With a learned potential, we obtain for Pd2PbSn3 (R3m, no. 160) (pair: Pb Sn) a cost of the cheapest exchange of two atoms by a learned potential of -0.14 eV and a height of the lowest other order in a small cell by a learned potential of -12 meV per atom.